Simulation summary

compound & system & theory & remark & vacuum level shift relative to the unmodified surface, referenced to the electrostatic potential deep in the slab [eV] \\
\hline
rearranged NH2/NH-terminated amorphous Si3N4 after adsorption of 0.9 HCl/nm² & 1.16 nm² cell & rev-vdW-DF2//r2SCAN+rVV10 & a rebuilt layer, which a real surface needn't reach; one patch of a glass that a learned potential made & -0.03 \\
rearranged F-containing amorphous SiO2 after replacement of 2.8 O/nm² with 2 F each & 1.45 nm² cell & rev-vdW-DF2//r2SCAN+rVV10 & one patch of a glass that a learned potential made & 0.03 \\
rearranged, fluorinated (10-10) surface of wurtzite ZnO with fluorine on it, after exchange of 1.5 oxygen atoms per square nanometer for 2 F each & 1.34 nm² cell & HSE06//r2SCAN+rVV10 & a rebuilt layer, which a real surface needn't reach & 0.29 \\
hydroxylated α-Al2O3(0001), with 15.3 bridging OH per nm², after replacing 5.1 OH per nm² by F & 1.37 nm² cell & rev-vdW-DF2//r2SCAN+rVV10 & - & 1.10 \\
Si(100)-(2×1), with one H on each dimer atom, after replacing 0.8 H per nm² by F & 1.18 nm² cell & rev-vdW-DF2//r2SCAN+rVV10 & r2SCAN+rVV10 missed its lab check on level shifts & 0.19 \\
initially clean m-ZrO2(-111) after O → 2 F exchange at 1.5 O sites per nm² & 1.33 nm² cell & r2SCAN+rVV10 & - & 0.13 \\
initially clean amorphous InGaZnO4 after adsorption of 6.0 HBr/nm² & 1.16 nm² cell & RPBE//r2SCAN+rVV10 & a rebuilt layer, which a real surface needn't reach; one patch of a glass that a learned potential made & 0.70 \\
initially bare anatase TiO2(101), after adsorbing 2.6 HCl per nm² & 1.16 nm² cell & r2SCAN+rVV10 & - & 0.59 \\
rearranged F-containing amorphous HfO2 after replacement of 5.0 O/nm² with 2 F each & 1.20 nm² cell & r2SCAN+rVV10 & a rebuilt layer, which a real surface needn't reach; one patch of a glass that a learned potential made & 0.75 \\
F/AlN(10-10) with 4.3 F atoms nm⁻² adsorbed on the originally clean surface & 0.93 nm² cell & RPBE//r2SCAN+rVV10 & a rebuilt layer, which a real surface needn't reach & 1.74 \\
F-substituted bixbyite In2O3(111) (initially bare, 5.1 O nm⁻² replaced, 2 F for each) & 1.78 nm² cell & rev-vdW-DF2//r2SCAN+rVV10 & a rebuilt layer, which a real surface needn't reach & 0.65 \\
(2×1)-reconstructed Si0.5Ge0.5(100) surface with every dimer atom capped by a single Cl, after adsorbing 6.5 × 10¹⁴ O atoms/cm² & 1.23 nm² cell & rev-vdW-DF2//r2SCAN+rVV10 & a rebuilt layer, which a real surface needn't reach; one random arrangement of the alloy; r2SCAN+rVV10 missed its lab check on level shifts & -0.19 \\